With HSE06 hybrid DFT, we obtain for the Cl_C–F_i complex in 4H-silicon carbide in #186 (4H polytype, charge -1, spin 1/2, on the hexagonal site of C, about C1 symmetry, nucleus: C with 4 Si at 1.84 to 1.89 Å, 1.84 Å from the atom with the most spin) a smallest-magnitude principal value of the ¹³C hyperfine tensor of 20.0 MHz, a middle principal component of the carbon-13 HFC tensor (ordered by magnitude) of 20.2 MHz, a ¹³C hyperfine principal value Azz (largest in magnitude) of 27.5 MHz and a core spin-polarisation contribution to the ¹³C Fermi contact term of -0.82 MHz.